Relaxed structures from a DFT study of these cases:
- MoCl5 adsorbed on Si0.5Ge0.5(100), with OH on each dimer's Si and H on its Ge, on alternate sides of the row
- the reaction O-H* + MoCl5 → O-MoCl4* + HCl on Si0.5Ge0.5(100), with OH on each dimer's Si and H on its Ge, on alternate sides of the row
- the reaction Ge-H* + MoCl5 → Ge-MoCl4* + HCl on Si0.5Ge0.5(100), with OH on each dimer's Si and H on its Ge, on alternate sides of the row
- the reaction MoCl5 → MoCl4* + Cl* (opening one of the surface's Si-Ge bonds) on Si0.5Ge0.5(100), with OH on each dimer's Si and H on its Ge, on alternate sides of the row

They can include metastable forms and reference structures, such as a clean host or a free molecule. Learned potentials proposed many of the starting structures, and made any amorphous part.

A slab (Cl5Ge28H24MoO4Si28, net moment 1 μB), relaxed in r2SCAN+rVV10 with the first 32 atoms held:
90
Lattice="11.0667 0 0 0 11.0667 0 0 0 30" pbc="T T F"
H 3.598 0.842 6.015
H 9.121 0.841 6.006
H 4.704 1.916 6.021
H 10.257 1.954 6.036
H 0.807 3.582 6.037
H 6.372 3.599 6.017
H 1.93 4.685 6.029
H 7.483 4.721 6.046
H 9.133 6.326 6.044
H 3.584 6.371 6
H 4.724 7.488 6.036
H 10.237 7.505 6.044
H 0.831 9.102 6.049
H 6.342 9.119 6.042
H 1.928 10.234 6.017
H 7.467 10.225 6.018
Ge 2.767 0 6.959
Ge 8.3 0 6.959
Si 0 2.767 6.959
Ge 5.533 2.767 6.959
Ge 2.767 5.533 6.959
Si 8.3 5.533 6.959
Si 0 8.3 6.959
Si 5.533 8.3 6.959
Si 1.383 1.383 8.343
Ge 6.917 1.383 8.343
Si 4.15 4.15 8.343
Ge 9.683 4.15 8.343
Si 1.383 6.917 8.343
Si 6.917 6.917 8.343
Ge 4.15 9.683 8.343
Ge 9.683 9.683 8.343
Si 2.724 2.808 9.671
Si 0.043 5.523 9.701
Ge 5.537 5.536 9.722
Ge 2.748 8.281 9.746
Si 8.256 8.305 9.692
Si 5.555 11.042 9.713
Ge 0.001 0.036 9.767
Ge 8.333 2.733 9.784
Ge 4.116 1.376 10.972
Ge 9.667 6.916 11
Si 1.363 4.137 11.116
Si 6.942 4.162 11.055
Si 1.397 9.7 11.081
Si 9.704 1.38 11.224
Ge 4.182 6.944 11.216
Ge 6.907 9.663 11.177
Ge 5.551 2.752 12.347
Si 8.292 5.537 12.361
Ge 11.043 8.326 12.417
Si 2.796 11.046 12.368
Si 0.025 2.762 12.536
Ge 2.721 5.531 12.572
Si 5.536 8.328 12.67
Ge 8.336 11.038 12.66
Si 1.442 1.3 13.757
Ge 9.67 4.233 13.834
Ge 6.809 1.402 13.945
Ge 4.178 4.075 13.869
Si 7.019 6.867 13.852
Si 4.099 9.797 13.905
Ge 1.324 6.994 13.951
Si 9.777 9.629 13.992
Si 6.095 4.994 14.93
Ge 3.182 2.231 15.097
Ge 7.82 3.276 15.111
Si 0.531 10.664 15.107
Si 4.928 0.557 15.176
Si 10.615 5.988 15.162
Ge 8.851 7.701 15.188
Ge 2.262 8.902 15.158
H 2.76 2.631 16.516
O 0.291 0.323 16.561
H 8.129 3.025 16.594
O 5.627 5.402 16.645
O 0.053 5.49 16.643
H 2.658 8.542 16.597
Cl 6.094 8.558 16.597
O 5.138 0.463 16.802
H 5.939 0.028 17.124
H 5.131 4.717 17.118
H 6.472 5.676 17.199
H 10.927 10.858 17.243
H 10.439 5.462 17.328
Cl 8.223 10.943 17.421
Mo 8.17 8.64 17.64
Cl 8.126 6.05 17.82
Cl 10.483 8.555 17.789
Cl 7.561 8.39 19.802

A slab (Cl5Ge28H24MoO4Si28, net moment 2 μB), relaxed in r2SCAN+rVV10 with the first 32 atoms held:
90
Lattice="11.0667 0 0 0 11.0667 0 0 0 30" pbc="T T F"
H 3.598 0.842 6.015
H 9.121 0.841 6.006
H 4.704 1.916 6.021
H 10.257 1.954 6.036
H 0.807 3.582 6.037
H 6.372 3.599 6.017
H 1.93 4.685 6.029
H 7.483 4.721 6.046
H 9.133 6.326 6.044
H 3.584 6.371 6
H 4.724 7.488 6.036
H 10.237 7.505 6.044
H 0.831 9.102 6.049
H 6.342 9.119 6.042
H 1.928 10.234 6.017
H 7.467 10.225 6.018
Ge 2.767 0 6.959
Ge 8.3 0 6.959
Si 0 2.767 6.959
Ge 5.533 2.767 6.959
Ge 2.767 5.533 6.959
Si 8.3 5.533 6.959
Si 0 8.3 6.959
Si 5.533 8.3 6.959
Si 1.383 1.383 8.343
Ge 6.917 1.383 8.343
Si 4.15 4.15 8.343
Ge 9.683 4.15 8.343
Si 1.383 6.917 8.343
Si 6.917 6.917 8.343
Ge 4.15 9.683 8.343
Ge 9.683 9.683 8.343
Si 2.726 2.806 9.683
Si 0.051 5.516 9.713
Ge 5.533 5.533 9.729
Ge 2.754 8.273 9.745
Si 8.259 8.301 9.697
Si 5.544 11.052 9.729
Ge 0.002 0.041 9.769
Ge 8.329 2.744 9.79
Ge 4.117 1.391 11.006
Ge 9.67 6.901 10.996
Si 1.376 4.137 11.139
Si 6.938 4.165 11.067
Si 1.396 9.682 11.061
Si 9.711 1.404 11.217
Ge 4.153 6.917 11.223
Ge 6.901 9.667 11.17
Ge 5.537 2.793 12.395
Si 8.294 5.538 12.375
Ge 11.064 8.305 12.396
Si 2.773 11.032 12.367
Ge 8.34 0.002 12.645
Si 0.03 2.778 12.585
Ge 2.719 5.504 12.665
Si 5.53 8.299 12.658
Si 1.424 1.267 13.79
Si 6.997 6.848 13.84
Ge 6.842 1.443 13.942
Ge 9.645 4.237 13.877
Si 9.776 9.617 13.903
Si 4.072 9.747 13.864
Ge 4.256 4.138 13.993
Ge 1.278 6.981 14
Ge 3.287 2.156 15.013
Ge 8.758 7.839 15.139
Si 0.453 10.626 15.133
Si 5.017 0.421 15.17
Ge 7.785 3.322 15.214
Si 6.118 5.123 15.199
Si 10.446 6.089 15.245
Ge 2.237 8.912 15.208
H 2.549 2.526 16.34
H 8.305 8.229 16.544
O 10.89 0.002 16.57
H 8.233 2.945 16.628
H 2.671 8.546 16.63
O 5.869 5.774 16.672
O 5.43 10.973 16.658
O 10.591 5.781 16.827
H 0.277 0.634 17.148
Cl 2.739 5.062 17.1
H 11.018 4.969 17.161
H 5.512 5.175 17.347
H 5.335 0.538 17.387
Cl 0.336 2.962 17.931
Cl 5.126 2.92 18.005
Mo 2.72 3.019 18.225
Cl 2.678 0.7 18.274
Cl 2.677 3.633 20.372

A slab (Cl5Ge28H24MoO4Si28, net moment 2 μB), relaxed in r2SCAN+rVV10 with the first 32 atoms held:
90
Lattice="11.0667 0 0 0 11.0667 0 0 0 30" pbc="T T F"
H 3.598 0.842 6.015
H 9.121 0.841 6.006
H 4.704 1.916 6.021
H 10.257 1.954 6.036
H 0.807 3.582 6.037
H 6.372 3.599 6.017
H 1.93 4.685 6.029
H 7.483 4.721 6.046
H 9.133 6.326 6.044
H 3.584 6.371 6
H 4.724 7.488 6.036
H 10.237 7.505 6.044
H 0.831 9.102 6.049
H 6.342 9.119 6.042
H 1.928 10.234 6.017
H 7.467 10.225 6.018
Ge 2.767 0 6.959
Ge 8.3 0 6.959
Si 0 2.767 6.959
Ge 5.533 2.767 6.959
Ge 2.767 5.533 6.959
Si 8.3 5.533 6.959
Si 0 8.3 6.959
Si 5.533 8.3 6.959
Si 1.383 1.383 8.343
Ge 6.917 1.383 8.343
Si 4.15 4.15 8.343
Ge 9.683 4.15 8.343
Si 1.383 6.917 8.343
Si 6.917 6.917 8.343
Ge 4.15 9.683 8.343
Ge 9.683 9.683 8.343
Si 2.726 2.806 9.683
Si 0.051 5.515 9.713
Ge 5.533 5.533 9.729
Ge 2.754 8.273 9.745
Si 8.259 8.301 9.697
Si 5.544 11.052 9.729
Ge 0.002 0.041 9.769
Ge 8.329 2.745 9.79
Ge 4.117 1.391 11.006
Ge 9.669 6.901 10.996
Si 1.376 4.137 11.139
Si 6.938 4.165 11.067
Si 1.396 9.683 11.061
Si 9.711 1.405 11.217
Ge 4.153 6.917 11.223
Ge 6.901 9.667 11.17
Ge 5.537 2.793 12.395
Si 8.294 5.538 12.375
Ge 11.064 8.305 12.395
Si 2.772 11.032 12.367
Ge 8.34 0.002 12.645
Si 0.03 2.778 12.586
Ge 2.719 5.504 12.665
Si 5.53 8.299 12.658
Si 1.423 1.267 13.791
Si 6.997 6.848 13.84
Ge 6.841 1.443 13.941
Ge 9.645 4.237 13.879
Si 9.776 9.617 13.902
Si 4.072 9.748 13.865
Ge 4.256 4.139 13.993
Ge 1.277 6.981 13.998
Ge 3.287 2.155 15.012
Ge 8.758 7.84 15.138
Si 0.452 10.625 15.134
Si 5.018 0.422 15.171
Ge 7.784 3.321 15.215
Si 6.118 5.123 15.199
Si 10.447 6.091 15.245
Ge 2.237 8.912 15.207
H 2.546 2.528 16.337
H 8.306 8.229 16.544
O 10.891 -0.001 16.572
H 8.232 2.943 16.629
H 2.67 8.545 16.628
O 5.869 5.774 16.673
O 5.433 10.975 16.659
O 10.593 5.784 16.828
H 0.273 0.639 17.147
Cl 2.739 5.068 17.097
H 11.014 4.968 17.161
H 5.513 5.173 17.347
H 5.331 0.538 17.389
Cl 0.332 2.965 17.932
Cl 5.125 2.921 17.997
Mo 2.719 3.024 18.222
Cl 2.676 0.702 18.271
Cl 2.684 3.628 20.372

A slab (Cl5Ge28H24MoO4Si28, net moment 1.2 μB), relaxed in r2SCAN+rVV10 with the first 32 atoms held:
90
Lattice="11.0667 0 0 0 11.0667 0 0 0 30" pbc="T T F"
H 3.598 0.842 6.015
H 9.121 0.841 6.006
H 4.704 1.916 6.021
H 10.257 1.954 6.036
H 0.807 3.582 6.037
H 6.372 3.599 6.017
H 1.93 4.685 6.029
H 7.483 4.721 6.046
H 9.133 6.326 6.044
H 3.584 6.371 6
H 4.724 7.488 6.036
H 10.237 7.505 6.044
H 0.831 9.102 6.049
H 6.342 9.119 6.042
H 1.928 10.234 6.017
H 7.467 10.225 6.018
Ge 2.767 0 6.959
Ge 8.3 0 6.959
Si 0 2.767 6.959
Ge 5.533 2.767 6.959
Ge 2.767 5.533 6.959
Si 8.3 5.533 6.959
Si 0 8.3 6.959
Si 5.533 8.3 6.959
Si 1.383 1.383 8.343
Ge 6.917 1.383 8.343
Si 4.15 4.15 8.343
Ge 9.683 4.15 8.343
Si 1.383 6.917 8.343
Si 6.917 6.917 8.343
Ge 4.15 9.683 8.343
Ge 9.683 9.683 8.343
Si 2.725 2.809 9.674
Si 0.046 5.52 9.712
Ge 5.54 5.531 9.73
Si 8.253 8.3 9.69
Si 5.545 11.044 9.725
Ge 0.002 0.042 9.764
Ge 8.332 2.743 9.795
Ge 2.756 8.276 9.754
Ge 4.111 1.385 10.986
Ge 9.655 6.903 10.995
Si 1.383 4.146 11.127
Si 6.94 4.164 11.077
Si 1.4 9.701 11.066
Si 9.714 1.395 11.222
Ge 4.174 6.922 11.229
Ge 6.887 9.642 11.17
Ge 5.528 2.773 12.375
Si 8.277 5.553 12.394
Ge 11.052 8.321 12.375
Si 2.775 11.054 12.376
Si 0.05 2.778 12.561
Ge 2.74 5.507 12.646
Ge 8.327 11.038 12.622
Si 5.53 8.294 12.699
Si 1.447 1.31 13.804
Ge 9.685 4.252 13.84
Ge 6.811 1.388 13.909
Si 6.996 6.842 13.925
Ge 1.299 7.006 13.947
Si 9.752 9.601 13.907
Si 4.069 9.772 13.883
Ge 4.223 4.079 13.976
Ge 7.855 3.238 15.104
Si 6.149 4.974 15.112
Si 0.439 10.648 15.065
Si 4.963 0.477 15.179
Ge 3.233 2.191 15.156
Si 10.552 6.059 15.201
Ge 8.82 7.783 15.18
Ge 2.195 8.949 15.151
Cl 5.357 8.16 16.492
O 10.967 0.025 16.562
H 2.799 2.533 16.587
H 8.207 2.926 16.568
H 8.428 8.171 16.604
H 2.495 8.667 16.622
O 5.314 0.184 16.75
O 10.881 5.623 16.743
Cl 3.033 5.743 16.673
O 5.933 5.178 16.799
H 0.743 5.569 17.013
H 5.48 10.326 16.997
H 0.529 0.367 17.203
H 6.079 4.373 17.321
Mo 4.785 6.487 18.142
Cl 6.795 6.917 19.131
Cl 3.412 7.788 19.348
Cl 4.548 4.534 19.391

A slab (Cl5Ge28H24MoO4Si28, net moment 1.2 μB), relaxed in r2SCAN+rVV10 with the first 32 atoms held:
90
Lattice="11.0667 0 0 0 11.0667 0 0 0 30" pbc="T T F"
H 3.598 0.842 6.015
H 9.121 0.841 6.006
H 4.704 1.916 6.021
H 10.257 1.954 6.036
H 0.807 3.582 6.037
H 6.372 3.599 6.017
H 1.93 4.685 6.029
H 7.483 4.721 6.046
H 9.133 6.326 6.044
H 3.584 6.371 6
H 4.724 7.488 6.036
H 10.237 7.505 6.044
H 0.831 9.102 6.049
H 6.342 9.119 6.042
H 1.928 10.234 6.017
H 7.467 10.225 6.018
Ge 2.767 0 6.959
Ge 8.3 0 6.959
Si 0 2.767 6.959
Ge 5.533 2.767 6.959
Ge 2.767 5.533 6.959
Si 8.3 5.533 6.959
Si 0 8.3 6.959
Si 5.533 8.3 6.959
Si 1.383 1.383 8.343
Ge 6.917 1.383 8.343
Si 4.15 4.15 8.343
Ge 9.683 4.15 8.343
Si 1.383 6.917 8.343
Si 6.917 6.917 8.343
Ge 4.15 9.683 8.343
Ge 9.683 9.683 8.343
Si 2.72 2.805 9.674
Si 0.045 5.515 9.713
Ge 5.537 5.53 9.722
Si 8.261 8.306 9.688
Si 5.549 11.051 9.725
Ge 0.002 0.041 9.77
Ge 8.335 2.738 9.8
Ge 2.751 8.278 9.753
Ge 4.113 1.391 10.988
Ge 9.662 6.909 10.993
Si 1.352 4.11 11.13
Si 6.935 4.163 11.066
Si 1.396 9.698 11.076
Si 9.719 1.392 11.238
Ge 4.165 6.916 11.216
Ge 6.931 9.685 11.166
Si 2.768 0 12.376
Ge 5.536 2.773 12.376
Si 8.283 5.547 12.369
Ge 11.036 8.333 12.398
Si 0.027 2.753 12.62
Ge 2.718 5.469 12.602
Si 5.56 8.317 12.622
Ge 8.356 0.003 12.686
Si 6.994 6.867 13.835
Si 4.127 9.781 13.81
Si 1.459 1.288 13.874
Ge 4.208 4.08 13.944
Ge 9.617 4.233 13.873
Ge 1.268 6.932 13.91
Ge 6.832 1.451 13.959
Si 9.771 9.606 13.992
Si 6.019 5.144 15.109
Ge 2.349 8.79 15.068
Si 0.604 10.492 15.075
Si 4.998 0.458 15.168
Ge 3.268 2.178 15.175
Ge 7.709 3.388 15.181
Si 10.504 6.037 15.206
Ge 8.786 7.771 15.177
H 2.716 8.494 16.531
Cl 8.443 0.171 16.563
H 2.869 2.529 16.612
Cl 10.857 2.503 16.578
H 8.033 3.119 16.65
O 5.655 5.75 16.6
H 8.342 8.117 16.597
O 5.297 0.017 16.716
O 10.863 5.675 16.758
O 0.439 10.725 16.765
H 10.971 4.741 16.996
H 6.227 11.001 16.982
H 5.44 5.144 17.314
H 1.266 10.648 17.267
Mo 10.192 0.78 18.122
Cl 9.844 9.848 19.156
Cl 1.113 1.098 19.303
Cl 8.922 2.175 19.342

A slab (Cl5Ge28H24MoO4Si28, net moment 2 μB), relaxed in r2SCAN+rVV10 with the first 32 atoms held:
90
Lattice="11.0667 0 0 0 11.0667 0 0 0 30" pbc="T T F"
H 3.598 0.842 6.015
H 9.121 0.841 6.006
H 4.704 1.916 6.021
H 10.257 1.954 6.036
H 0.807 3.582 6.037
H 6.372 3.599 6.017
H 1.93 4.685 6.029
H 7.483 4.721 6.046
H 9.133 6.326 6.044
H 3.584 6.371 6
H 4.724 7.488 6.036
H 10.237 7.505 6.044
H 0.831 9.102 6.049
H 6.342 9.119 6.042
H 1.928 10.234 6.017
H 7.467 10.225 6.018
Ge 2.767 0 6.959
Ge 8.3 0 6.959
Si 0 2.767 6.959
Ge 5.533 2.767 6.959
Ge 2.767 5.533 6.959
Si 8.3 5.533 6.959
Si 0 8.3 6.959
Si 5.533 8.3 6.959
Si 1.383 1.383 8.343
Ge 6.917 1.383 8.343
Si 4.15 4.15 8.343
Ge 9.683 4.15 8.343
Si 1.383 6.917 8.343
Si 6.917 6.917 8.343
Ge 4.15 9.683 8.343
Ge 9.683 9.683 8.343
Si 2.725 2.806 9.683
Si 0.05 5.513 9.712
Ge 5.54 5.527 9.729
Ge 2.752 8.277 9.745
Si 8.26 8.302 9.696
Si 5.543 11.053 9.729
Ge 11.063 0.047 9.768
Ge 8.333 2.742 9.791
Ge 4.114 1.391 11.007
Ge 9.667 6.898 10.993
Si 1.362 4.123 11.137
Si 6.948 4.161 11.072
Si 1.393 9.695 11.056
Si 9.71 1.406 11.229
Ge 4.16 6.919 11.212
Ge 6.909 9.674 11.17
Ge 5.555 2.774 12.392
Si 8.302 5.535 12.384
Ge 11.058 8.315 12.378
Si 2.757 11.047 12.372
Si 0.02 2.774 12.613
Ge 2.72 5.492 12.629
Si 5.539 8.302 12.643
Ge 8.342 0.006 12.663
Si 1.408 1.26 13.834
Si 6.994 6.848 13.831
Si 4.081 9.756 13.831
Ge 9.64 4.246 13.916
Ge 1.292 6.979 13.946
Si 9.777 9.605 13.911
Ge 6.847 1.449 13.98
Ge 4.249 4.121 13.951
Ge 3.288 2.155 15.021
Ge 8.754 7.823 15.141
Si 0.481 10.557 15.146
Si 5.015 0.411 15.177
Si 6.049 5.155 15.184
Si 10.494 6.122 15.235
Ge 2.278 8.876 15.168
Ge 7.75 3.365 15.251
H 2.679 2.694 16.352
H 8.31 8.216 16.549
O 5.679 5.872 16.599
H 2.705 8.495 16.587
O 10.98 10.89 16.638
H 8.19 2.984 16.667
O 5.441 10.951 16.655
O 10.761 5.886 16.818
H 0.513 5.466 17.135
H 4.991 5.483 17.162
H 0.516 0.217 17.288
H 4.827 0.058 17.389
Cl 0.491 2.811 17.649
Cl 2.705 5.224 17.696
Cl 5.006 2.891 17.88
Cl 2.737 0.486 18.318
Mo 2.714 2.892 18.308
Cl 2.587 3.193 20.515

A slab (Ge28H24O4Si28), relaxed in r2SCAN+rVV10 with the first 32 atoms held:
84
Lattice="11.0667 0 0 0 11.0667 0 0 0 30" pbc="T T F"
H 3.598 0.842 6.015
H 9.121 0.841 6.006
H 4.704 1.916 6.021
H 10.257 1.954 6.036
H 0.807 3.582 6.037
H 6.372 3.599 6.017
H 1.93 4.685 6.029
H 7.483 4.721 6.046
H 9.133 6.326 6.044
H 3.584 6.371 6
H 4.724 7.488 6.036
H 10.237 7.505 6.044
H 0.831 9.102 6.049
H 6.342 9.119 6.042
H 1.928 10.234 6.017
H 7.467 10.225 6.018
Ge 2.767 0 6.959
Ge 8.3 0 6.959
Si 0 2.767 6.959
Ge 5.533 2.767 6.959
Ge 2.767 5.533 6.959
Si 8.3 5.533 6.959
Si 0 8.3 6.959
Si 5.533 8.3 6.959
Si 1.383 1.383 8.343
Ge 6.917 1.383 8.343
Si 4.15 4.15 8.343
Ge 9.683 4.15 8.343
Si 1.383 6.917 8.343
Si 6.917 6.917 8.343
Ge 4.15 9.683 8.343
Ge 9.683 9.683 8.343
Si 2.722 2.809 9.674
Si 0.046 5.517 9.702
Ge 5.537 5.53 9.721
Ge 2.756 8.276 9.742
Si 8.257 8.304 9.688
Si 5.547 11.05 9.714
Ge 0.002 0.041 9.761
Ge 8.334 2.738 9.787
Ge 4.114 1.387 10.987
Ge 9.662 6.904 10.991
Si 1.364 4.131 11.129
Si 6.938 4.161 11.063
Si 1.398 9.696 11.061
Si 9.719 1.395 11.224
Ge 4.165 6.916 11.218
Ge 6.905 9.669 11.165
Ge 5.534 2.776 12.371
Si 8.282 5.542 12.365
Ge 11.053 8.323 12.375
Si 2.771 11.054 12.361
Si 0.036 2.766 12.571
Ge 2.724 5.494 12.608
Si 5.539 8.305 12.634
Ge 8.343 11.058 12.628
Si 1.448 1.288 13.815
Si 6.991 6.851 13.844
Si 4.083 9.761 13.838
Ge 6.836 1.43 13.93
Ge 4.221 4.091 13.948
Ge 9.645 4.238 13.856
Ge 1.289 6.977 13.938
Si 9.769 9.61 13.918
Si 5.011 0.431 15.112
Ge 3.268 2.167 15.121
Ge 7.771 3.329 15.146
Si 6.062 5.099 15.119
Ge 8.788 7.792 15.136
Ge 2.262 8.879 15.122
Si 0.495 10.594 15.08
Si 10.514 6.061 15.157
H 2.841 2.501 16.571
H 8.164 2.987 16.598
O 5.717 5.667 16.638
H 8.364 8.158 16.562
H 2.657 8.547 16.57
O 0.011 11.025 16.61
O 5.375 10.963 16.639
O 10.805 5.691 16.746
H 0.337 4.96 16.92
H 6.055 0.376 17.119
H 0.696 0.288 17.198
H 5.343 5.046 17.267

A slab (Ge28H24O4Si28), relaxed in r2SCAN+rVV10 with the first 32 atoms held:
84
Lattice="11.0667 0 0 0 11.0667 0 0 0 30" pbc="T T F"
H 3.598 0.842 6.015
H 9.121 0.841 6.006
H 4.704 1.916 6.021
H 10.257 1.954 6.036
H 0.807 3.582 6.037
H 6.372 3.599 6.017
H 1.93 4.685 6.029
H 7.483 4.721 6.046
H 9.133 6.326 6.044
H 3.584 6.371 6
H 4.724 7.488 6.036
H 10.237 7.505 6.044
H 0.831 9.102 6.049
H 6.342 9.119 6.042
H 1.928 10.234 6.017
H 7.467 10.225 6.018
Ge 2.767 0 6.959
Ge 8.3 0 6.959
Si 0 2.767 6.959
Ge 5.533 2.767 6.959
Ge 2.767 5.533 6.959
Si 8.3 5.533 6.959
Si 0 8.3 6.959
Si 5.533 8.3 6.959
Si 1.383 1.383 8.343
Ge 6.917 1.383 8.343
Si 4.15 4.15 8.343
Ge 9.683 4.15 8.343
Si 1.383 6.917 8.343
Si 6.917 6.917 8.343
Ge 4.15 9.683 8.343
Ge 9.683 9.683 8.343
Si 2.723 2.808 9.674
Si 0.047 5.516 9.703
Ge 5.538 5.529 9.722
Ge 2.755 8.276 9.741
Si 8.257 8.305 9.688
Si 5.546 11.051 9.714
Ge 0 0.042 9.762
Ge 8.333 2.738 9.787
Ge 4.115 1.388 10.988
Ge 9.662 6.903 10.989
Si 1.364 4.129 11.13
Si 6.938 4.159 11.065
Si 1.399 9.698 11.06
Si 9.717 1.398 11.227
Ge 4.165 6.916 11.216
Ge 6.905 9.671 11.164
Ge 5.536 2.773 12.375
Si 8.287 5.538 12.365
Ge 11.053 8.323 12.371
Si 2.772 11.054 12.362
Si 0.035 2.767 12.575
Ge 2.725 5.493 12.607
Si 5.538 8.307 12.628
Ge 8.336 11.064 12.631
Si 1.446 1.285 13.816
Si 6.979 6.839 13.834
Si 4.093 9.77 13.838
Ge 6.833 1.434 13.946
Ge 4.215 4.083 13.95
Ge 9.646 4.237 13.866
Ge 1.294 6.981 13.935
Si 9.769 9.615 13.912
Si 4.99 0.461 15.131
Ge 3.248 2.176 15.135
Si 6.045 5.083 15.122
Ge 8.784 7.786 15.11
Ge 2.271 8.88 15.116
Si 0.495 10.589 15.083
Ge 7.775 3.332 15.159
Si 10.521 6.067 15.155
H 8.359 8.148 16.547
H 2.819 2.511 16.577
H 8.173 2.995 16.606
O 5.549 5.52 16.644
H 2.665 8.54 16.564
O 0.006 11.003 16.613
O 5.295 0.091 16.719
O 10.799 5.738 16.755
H 6.039 10.577 16.896
H 0.5 5.201 16.967
H 0.681 0.275 17.207
H 6.199 5.949 17.207

A slab (Cl4Ge28H23MoO4Si28, net moment 1 μB), relaxed in r2SCAN+rVV10 with the first 32 atoms held:
88
Lattice="11.0667 0 0 0 11.0667 0 0 0 30" pbc="T T F"
H 3.598 0.842 6.015
H 9.121 0.841 6.006
H 4.704 1.916 6.021
H 10.257 1.954 6.036
H 0.807 3.582 6.037
H 6.372 3.599 6.017
H 1.93 4.685 6.029
H 7.483 4.721 6.046
H 9.133 6.326 6.044
H 3.584 6.371 6
H 4.724 7.488 6.036
H 10.237 7.505 6.044
H 0.831 9.102 6.049
H 6.342 9.119 6.042
H 1.928 10.234 6.017
H 7.467 10.225 6.018
Ge 2.767 0 6.959
Ge 8.3 0 6.959
Si 0 2.767 6.959
Ge 5.533 2.767 6.959
Ge 2.767 5.533 6.959
Si 8.3 5.533 6.959
Si 0 8.3 6.959
Si 5.533 8.3 6.959
Si 1.383 1.383 8.343
Ge 6.917 1.383 8.343
Si 4.15 4.15 8.343
Ge 9.683 4.15 8.343
Si 1.383 6.917 8.343
Si 6.917 6.917 8.343
Ge 4.15 9.683 8.343
Ge 9.683 9.683 8.343
Si 2.724 2.808 9.672
Si 0.044 5.517 9.702
Ge 5.539 5.531 9.724
Ge 2.757 8.279 9.745
Si 8.252 8.304 9.689
Si 5.546 11.044 9.713
Ge 0.004 0.039 9.764
Ge 8.336 2.738 9.787
Ge 4.108 1.377 10.98
Ge 9.659 6.909 10.992
Si 1.37 4.139 11.122
Si 6.939 4.16 11.066
Si 1.405 9.7 11.068
Si 9.715 1.392 11.225
Ge 4.178 6.928 11.221
Ge 6.896 9.66 11.169
Ge 5.543 2.751 12.356
Si 8.28 5.543 12.376
Ge 11.052 8.324 12.372
Si 2.778 11.054 12.377
Si 0.045 2.769 12.554
Ge 2.729 5.515 12.597
Ge 8.332 11.046 12.623
Si 5.531 8.312 12.67
Si 1.447 1.307 13.808
Ge 9.667 4.238 13.838
Ge 6.815 1.394 13.933
Ge 4.2 4.065 13.907
Si 7.013 6.874 13.882
Ge 1.303 6.996 13.933
Si 9.76 9.605 13.91
Si 4.083 9.778 13.884
Si 6.121 4.972 15.005
Ge 3.243 2.194 15.14
Ge 7.846 3.247 15.121
Ge 2.22 8.924 15.122
Si 0.459 10.631 15.063
Si 4.978 0.474 15.176
Si 10.573 6.018 15.152
Ge 8.845 7.767 15.16
H 2.816 2.581 16.566
H 8.181 2.981 16.593
O 5.78 5.265 16.632
H 8.436 8.144 16.587
H 2.541 8.614 16.586
O 11.017 11.056 16.579
O 10.942 5.444 16.653
O 5.309 0.186 16.756
Cl 5.352 8.117 16.832
H 5.454 10.336 17.034
H 0.562 0.466 17.147
H 0.541 5.907 17.172
Mo 5.19 6.089 18.104
Cl 2.963 6.463 18.362
Cl 5.017 4.15 19.331
Cl 6.656 6.953 19.573

A slab (Cl4Ge28H23MoO4Si28, net moment 1 μB), relaxed in r2SCAN+rVV10 with the first 32 atoms held:
88
Lattice="11.0667 0 0 0 11.0667 0 0 0 30" pbc="T T F"
H 3.598 0.842 6.015
H 9.121 0.841 6.006
H 4.704 1.916 6.021
H 10.257 1.954 6.036
H 0.807 3.582 6.037
H 6.372 3.599 6.017
H 1.93 4.685 6.029
H 7.483 4.721 6.046
H 9.133 6.326 6.044
H 3.584 6.371 6
H 4.724 7.488 6.036
H 10.237 7.505 6.044
H 0.831 9.102 6.049
H 6.342 9.119 6.042
H 1.928 10.234 6.017
H 7.467 10.225 6.018
Ge 2.767 0 6.959
Ge 8.3 0 6.959
Si 0 2.767 6.959
Ge 5.533 2.767 6.959
Ge 2.767 5.533 6.959
Si 8.3 5.533 6.959
Si 0 8.3 6.959
Si 5.533 8.3 6.959
Si 1.383 1.383 8.343
Ge 6.917 1.383 8.343
Si 4.15 4.15 8.343
Ge 9.683 4.15 8.343
Si 1.383 6.917 8.343
Si 6.917 6.917 8.343
Ge 4.15 9.683 8.343
Ge 9.683 9.683 8.343
Si 2.723 2.813 9.674
Si 0.051 5.517 9.7
Ge 5.537 5.527 9.723
Ge 2.754 8.275 9.745
Si 8.256 8.304 9.686
Si 5.548 11.051 9.715
Ge 0.003 0.04 9.762
Ge 8.336 2.735 9.787
Ge 4.109 1.389 10.986
Ge 9.67 6.909 10.981
Si 1.37 4.138 11.131
Si 6.939 4.156 11.066
Si 1.395 9.693 11.065
Si 9.72 1.395 11.228
Ge 4.159 6.906 11.22
Ge 6.9 9.666 11.161
Si 8.301 5.537 12.35
Ge 5.54 2.768 12.38
Ge 11.051 8.318 12.381
Si 2.769 11.057 12.359
Si 0.046 2.772 12.565
Ge 2.717 5.504 12.634
Si 5.526 8.301 12.626
Ge 8.338 11.049 12.622
Si 1.452 1.297 13.809
Si 7.009 6.86 13.812
Si 4.075 9.759 13.831
Ge 6.825 1.404 13.935
Ge 9.67 4.25 13.85
Si 9.754 9.603 13.914
Ge 4.177 4.052 13.972
Ge 1.282 6.99 13.965
Si 6.139 5.017 14.997
Si 5.015 0.403 15.135
Ge 7.838 3.266 15.13
Ge 8.789 7.779 15.144
Ge 2.23 8.919 15.115
Si 0.463 10.625 15.065
Ge 3.263 2.128 15.166
Si 10.526 6.049 15.193
H 2.821 2.477 16.596
H 8.172 3.002 16.603
O 5.851 5.457 16.602
H 8.318 8.151 16.554
H 2.611 8.629 16.57
O 5.498 11.029 16.648
O 11.023 11.059 16.577
O 10.808 5.612 16.748
Cl 2.956 5.708 16.9
H 0.556 0.494 17.136
H 0.659 5.587 17.052
H 5.118 10.241 17.051
Mo 5.018 5.913 18.115
Cl 4.545 8.106 18.499
Cl 6.958 6.122 19.334
Cl 4.28 4.301 19.501
